formation of MoO(NH)Cl<sub>2</sub>* and HCl* from MoO(HCl)(NH)Cl<sub>2</sub>* on the Mo/N-terminated (001) facet of β-phase Mo<sub>2</sub>N
functional: harmonic transition-state theory on RPBE//rev-vdW-DF2
remark: only an estimate, as no saddle converged
log10 of the forward rate constant in s⁻¹ at 200 °C: 12.8
log10 of the forward rate constant in s⁻¹ at 300 °C: 12.7
log10 of the forward rate constant in s⁻¹ at 400 °C: 12.7

CH<sub>3</sub>NCH<sub>2</sub>_ads on iridium (111)
functional: rev-vdW-DF2
remark: this method missed its lab check on binding energies
harmonic Gibbs free energy of adsorption at 10 Pa and 200 °C: -0.56 eV
harmonic Gibbs free energy of adsorption at 10 Pa and 300 °C: -0.27 eV
harmonic Gibbs free energy of adsorption at 10 Pa and 400 °C: 0.01 eV

TiSi [Pnma], Ti vacancy
functional: PBEsol + dilute-defect thermodynamics with r²SCAN vibrations
remark: the same calculation in r2SCAN missed its lab check on diffusion in compounds
log10 of the equilibrium defect site fraction (per lattice site) at 400 °C, on-stoichiometry: -16.9
log₁₀ of the thermal-equilibrium defect concentration per lattice site at 400 °C for an 0.2 at.% Si excess: -6.9
log₁₀ of the thermal-equilibrium defect concentration per lattice site at 400 °C for an 0.2 at.% Ti excess: -27.2

P-covered Mo(110) surface (atomic P adlayer), A = 1.12 nm²
functional: r²SCAN+rVV10//rev-vdW-DF2
remark: at best metastable in rev-vdW-DF2; a forced packing, past saturation
integral formation energy per adsorbate at 17.8 nm⁻², PH<sub>3</sub>(g)/H<sub>2</sub>(g) references: -0.91 eV

α-AlF3(01-12) at its fivefold site, ligand transfer F* + SiCl2(CH3)2 → Cl* + SiFCl(CH3)2, which hands Cl to a top Al atom (originally bonded to 5 F), 1.92 nm² cell
functional: ωB97M-V//r²SCAN+rVV10
remark: not checked against measurements; the ligand ends on another atom
reaction energy from the separated reactants to the separated products: -0.14 eV
E<sub>des</sub> of the gaseous product: 1.07 eV

hydrogenated amorphous silicon (a-Si:H) containing 10% hydrogen (H<sub>12</sub>Si<sub>108</sub> supercell), reaction Si-Si + H2 → Si-H + H-Si of one molecule with one Si-Si bond, for a typical Si–Si bond of 2.36 Å, with 4 Si neighbors on the attacked atom and 4 on the leaving atom, whose other bonds make angles of 88°, 102° and 111° with this bond
functional: rev-vdW-DF2 on r²SCAN+rVV10 geometries
remark: barely checked against measurements; a learned potential made the glass; other bonds change too; probably about 0.2 eV too low, to judge by coupled cluster on molecules
energy barrier relative to the most stable pre-reaction complex at the bond: 1.47 eV

gaseous Zr(vinyl)(OMe)3, name: trimethoxo(vinyl)zirconium
functional: ωB97X-D3(BJ)
zero-point energy E<sub>ZP</sub>: 4.514 eV

gas-phase reaction Al(CH3)3 + Si(OH)3(Si(OH)3) → Al(Si(OH)3)(CH3)2 + Si(OH)3(CH3), second reactant: a molecular model of an oxygen vacancy, which is an Si-Si bond; surface modeled: silica
functional: PW6B95-D3(BJ)//ωB97X-D3(BJ)
remark: not checked against measurements; another of the model's groups binds in the highest saddle, which may lie too low
enthalpy of the singlet transition state for step 1 of 2 relative to the separated reactants at 298 K: 14.4 kJ/mol

Ir-for-Pd substitution in suspended single-layer penta-PdSe<sub>2</sub>
functional: rev-vdW-DF2
remark: not checked against measurements
formation energy when neutral (from fcc Ir and fcc Pd): 1.46 eV

(111)-oriented SrTiO<sub>3</sub>/SrHfO<sub>3</sub> perovskite superlattice, alternating 1 and 3 cation layers, stress-free, space group P21/c
functional: r²SCAN+rVV10
remark: not checked against measurements
effective coordination number of Ti: 6
greatest distance of any Ti atom from its ideal site: 0.00 Å
mean bond distance around Hf: 2.070 Å
d<sub>min</sub> of Hf bonds: 2.055 Å
effective coordination number of Hf: 6
greatest distance of any Hf atom from its ideal site: 0.03 Å

a-InGaZnO<sub>4</sub> (6.9 OH/nm²), surface O atom (bonded to Ga and In; accepting an H bond from N; 1.2 Å below the adsorbate-free surface's top heavy atom) beside reacted ZrCp(NMe2)3 (turned into C11H24N3Zr (with H from the slab, on Ga and O)), at a coverage of 0.86/nm²
functional: PBEsol ΔSCF on r²SCAN+rVV10 geometries
remark: its lab check passed, but had no case like this; one small patch, and a learned potential made the glass; the surface is metastable, as it has a lower form; other products may be lower
O 1s binding energy (referenced to the vacuum level of the adsorbate-free surface, calibrated to one measured line): 534.60 eV
O 1s binding energy shift relative to the substrate peak: -0.04 eV

amorphous In-Ga oxide (In:Ga = 1:2), Ga atom (neighbours O at 1.89, 1.91, 2.04, 2.05 and 2.09 Å; nearest metal Ga at 3.02 Å; 3.66 Å from the defect) at interstitial H (charge +1; as a hydroxyl; nearest metals Ga at 2.4 Å, In at 2.5 Å, Ga at 2.6 Å, In at 2.7 Å and Ga at 2.8 Å)
functional: r²SCAN
remark: such values missed their lab check; a learned potential made the glass
C_Q (e²qQ/h) of ⁷¹Ga: 26.1 MHz
EFG asymmetry parameter η: 0.24

reaction Ir(acac)(CO)2(g) + Al(CH3)3(g) → IrAl(s) + CH3C(O)CHCCH2(g) + 2/3 CH3CCH(g) + 3 CO(g) + 11/3 H2(g), acac: acetylacetonate
functional: ωB97M(2) with measured sublimation enthalpies and rev-vdW-DF2's formation energy of the solid
remark: the same calculation in ωB97M-V missed its lab check
ΔH_298K for the reaction: 4.56 eV

As + F dissociation channel of the isolated AsF molecule
functional: CCSD(T)//ωB97X-D3(BJ)
remark: not checked against measurements
energy required to break the bond at T = 0 K: 4.10 eV

W [Im-3m], Cu migration by the vacancy mechanism, path: the lowest for long-range travel, on W's site, paired with a vacancy of W
functional: r²SCAN
migration barrier: 1.94 eV

bare (0001) facet of β-phase Si<sub>3</sub>N<sub>4</sub>, band of the symmetric Si-N stretch of N bonded to Hf and two Si (mixed with the skeletal bend at Si bonded to Cl, Hf and three N; one mode per cell) at the reacting site after the step HfCl4 → HfCl3* + Cl*, simulation cell of 1.5 nm²
functional: GGA-PBEsol
remark: the product may have lower forms
average bond length for the stretching mode: 1.736 Å

Sb substituting for Si at the coincidence interface of C54 TiSi2(001) with Ru(0001), solute coverage of one atom per 0.79 nm², 1 surface cells matched to 3, twisted by 29.9°, Ru under 2% and 1.4% strain, shortest axis taken as a and longest as c
functional: RPBE
remark: the same calculation in r2SCAN missed its lab check; an idealized interface, with no sites tried inside the Ru; the conductor would break within itself first
Rice-Wang embrittlement energy per solute atom, signed negative for embrittlers and positive for cohesion enhancers, solute ending up on the TiSi<sub>2</sub> fracture surface: -1.47 eV

gaseous PtI2, name: platinum diiodide
functional: CCSD(T)//ωB97X-D3(BJ)
remark: not checked against measurements
adiabatic electron affinity (EA_a): 3.59 eV

hydrogenated amorphous silicon carbonitride (SiCN:H) with 39% H (modelled as Si36N22C28H54), one CO molecule, at one cell's lowest site, centred 2.4 Å from the nearest atom of the undisturbed glass, closest contact C to H 2.45 Å
functional: r²SCAN+rVV10
remark: not checked against measurements; the glass is a bond-switching model; for the intact gas, which may also react with the glass
insertion energy (from the gas phase, negative when bound): -0.19 eV
ZPE term in the dissolution energy: 0.04 eV

C<sub>2</sub>H<sub>6</sub> adsorbate on hexagonal La<sub>2</sub>O<sub>3</sub>(0001) bearing 10.0 OH per nm² from hydroxylation, undissociated, 0.83 molecules/nm²
functional: RPBE-D3//r²SCAN+rVV10
remark: not checked against measurements; one of several forms of this termination; the surface is metastable, as it has a lower form
binding energy to the surface (negative if bound): -0.33 eV

a-SiO<sub>2</sub> (4.1 OH/nm²), reaction [C2F3O2]* + Mo(CO)6 → [C2F3O2]Mo(CO)5* + CO at a full inhibitor layer of CF3COOH (bound by CF3COOH + OH* → C2O2F3* + H2O; 3.4 per nm²), less one molecule per cell,, supercell area of 1.45 nm²
functional: HSE06-D3(BJ)//r²SCAN+rVV10
remark: not checked against measurements; an unconfirmed saddle; one patch of a glass that a learned potential made; the slab has a lower form
transition-state energy relative to the separated reactants: 0.86 eV
E<sub>a</sub> from the adsorbed state: 1.48 eV

amorphous indium-gallium oxide (1:1 In:Ga), O atom (bonded to 2 In and 1 Ga at 1.94 to 2.03 Å), defect-free, melt-quenched sample 3
functional: HSE06 on r²SCAN geometries
remark: such values missed their lab check; a learned potential made the glass
¹⁷O quadrupole coupling constant (C_Q): 5.88 MHz

zinc-blende indium monophosphide, point defect F<sub>P</sub>, defect charge +2, F in a relaxed off-site position, scattering by free carriers excluded, 1e20 defects per cm³
functional: PBEsol (partly with r²SCAN force constants) + T-matrix and Boltzmann transport
remark: the same calculation in r2SCAN missed its lab check on dopants that give free carriers; the defect's scattering is probably a little low; rough, as an atom is too loosely held to be harmonic
200 K lattice thermal conductivity: 14.7 W m-1 K-1
400 K lattice thermal conductivity: 9.30 W m-1 K-1
600 K lattice thermal conductivity: 6.84 W m-1 K-1

N vacancy close to the GaN(0001)/Al<sub>2</sub>O<sub>3</sub> interface, 6.2 Å into the GaN from interface 2 (N-face (000-1) GaN against Al<sub>2</sub>O<sub>3</sub>), site bonded to 4 Ga
functional: HSE06
remark: one site in one model
spin-only total magnetic moment of the supercell, charge state -1: 0.00 μ_B
shortest Ga···Ga separation across the vacancy, charge state -1: 2.63 Å

zinc-blende Ge<sub>0.5</sub>Si<sub>0.5</sub>, point defect Mn<sub>Si</sub>, ordered configuration, charge state 0, spin S = 3/2
functional: GGA-PBEsol
remark: rough, as its electronic state depends on the k-points
d(Mn–Ge) for the 3 closest Ge atoms: 2.40 Å
Mn–Ge bond-stretching stiffness for each of the 3 Ge atoms closest to Mn: 6.5 eV/Å²
separation between manganese and its 4th closest neighboring germanium atom: 2.42 Å
Mn–Ge stretching force constant for the 4th nearest Ge atom: 6.9 eV/Å²

wurtzite GaN alloyed with Sc at 33.3% of the cation sites, (0001) thin film under 0% biaxial strain, one quasirandom Ga<sub>32</sub>Sc<sub>16</sub>N<sub>48</sub> supercell
functional: r²SCAN+rVV10
remark: not checked against measurements
k_t²: 10.1 %

clean AlN (11-20), reaction In (adatom) + Al (top layer) → In (top layer) + Al (adatom) (incorporation of an adatom), surface supercell of 1.07 nm²
functional: RPBE//r²SCAN+rVV10
remark: not checked against measurements
E<sub>inc</sub> (negative = favorable): 2.73 eV

S at a subsurface interstitial site of Si-terminated tetragonal MoSi<sub>2</sub>(112), 1.2 S/nm², most stable site at a depth of 2.15–4.3 Å
functional: rev-vdW-DF2
remark: metastable, as a structure with a displaced host atom lies over 1 eV lower
vertical position of S above the clean surface's outermost atoms: -4.02 Å
minimum S–Si interatomic distance: 2.14 Å
minimum S–Mo interatomic distance: 2.22 Å
AIM atomic charge q_S: -1.55 e

In<sub>2</sub>O<sub>3</sub> (amorphous), O atom (bonded to 3 In; 3.36 Å from the defect) at an O vacancy (charge 0; the missing O was bonded to 4 In; nearest metals In at 1.8 Å, In at 2.0 Å, In at 2.6 Å, In at 3.0 Å and In at 3.7 Å)
functional: LAK on r²SCAN geometries
remark: such values missed their lab check; a learned potential made the glass; it may ionize in a larger cell
¹⁷O quadrupole coupling constant (C_Q): 5.13 MHz

dissociative (e,2e) ionization of gas-phase TaF(OH) to OH⁺ and neutral TaF
functional: B2GP-PLYP-D3(BJ)//ωB97X-D3(BJ)
remark: not checked against measurements; a ground state's spin is unsure; spin-contaminated
thermochemical threshold at 0 K: 18.50 eV

a-Al<sub>2</sub>O<sub>3</sub> on (-201)-oriented β-Ga<sub>2</sub>O<sub>3</sub>, Al atom (bonded to 4 O at 1.74 to 1.77 Å; 4.8 Å into the amorphous Al2O3 from the interface) in a stack
functional: PBEsol ΔSCF on HSE06 geometries
remark: atoms' shifts narrowly missed their lab check; one small model of the interface; the glass has partly ordered; the frozen core made Al's shifts 12% off in test molecules
Al 2p CLS vs. mean BE inside a-Al<sub>2</sub>O<sub>3</sub>: -0.32 eV
Al 2p binding-energy shift in the initial-state approximation, referenced to the mean line inside the amorphous Al<sub>2</sub>O<sub>3</sub> layer: -0.31 eV
final-state contribution to the Al 2p core-level shift relative to the mean line inside the amorphous Al<sub>2</sub>O<sub>3</sub>: -0.01 eV

gaseous Hf(NMe2)3(OMe)
functional: PBE0-D3(BJ)
Hf-N bond length (central atom to ligand): 2.032 Å
Hf-O bond length (central atom to ligand): 1.928 Å
q<sub>IAO</sub> of the central Hf: 1.42 e
net atomic charge of the central hafnium atom by Bader partitioning: 2.50 e